First-principles data

We ran DFT-PBE on wurtzite CdSe (space group P63mc, no. 186) and found that its bulk elastic modulus is 45 GPa. Experimentally, it has a bulk modulus of 53.2 GPa (ultrasonics).